rutile TiO2 [P42/mnm], interstitial Si by r²SCAN, against HSE06's band edges -> defect's deepest level, from the nearer band edge 0.13 eV
triclinic ordered Hf0.5Ti0.5O2 [P-1, no. 2], Be_i by r²SCAN, against HSE06's band edges -> defect's deepest level, from the nearer band edge 1.31 eV
Ag2CdSiS4 [Pmn21], interstitial Al by r²SCAN, against HSE06's band edges -> defect's deepest level, from the nearer band edge 0.75 eV
orthorhombic barium tetratitanate [Pmmn, no. 59], Al_i by r²SCAN, against HSE06's band edges -> defect's deepest level, from the nearer band edge 0.63 eV
cubic La3Al5O12 [Ia-3d, no. 230], Mg_i by r²SCAN, against HSE06's band edges -> defect's deepest level, from the nearer band edge 0.93 eV
Sn3GeO8 [Immm], interstitial S by r²SCAN, against HSE06's band edges -> defect's deepest level, from the nearer band edge 0.89 eV
Mg2SeS [P-4m2], interstitial Mg by r²SCAN, against HSE06's band edges -> defect's deepest level, from the nearer band edge 0.65 eV
monoclinic Y4C7 [P21/c, no. 14], Fe_i by r²SCAN, against HSE06's band edges -> defect's deepest level, from the nearer band edge 0.15 eV
triclinic Ag3Cu3P2S8 [P1, no. 1], Pd_Ag by r²SCAN, against HSE06's band edges -> defect's deepest level, from the nearer band edge 1.15 eV, dopant acceptor level above the valence-band top 1.19 eV
cubic ordered InAs0.25P0.75 [P-43m, no. 215], Al_i by r²SCAN+rVV10, against HSE06's band edges -> defect's deepest level, from the nearer band edge 0.44 eV
monoclinic MgZn2Se3 [Cc, no. 9], As_Se by r²SCAN, against HSE06's band edges -> defect's deepest level, from the nearer band edge 1.17 eV, dopant acceptor level above the valence-band top 1.17 eV
monoclinic BeSnAsP [Cc, no. 9], Si_P by r²SCAN, against HSE06's band edges -> defect's deepest level, from the nearer band edge 0.21 eV, defect's acceptor level, above the valence-band top 0.21 eV, defect's classical barrier to capture 1.39 eV, peak energy of the acceptor's emission 1.00 eV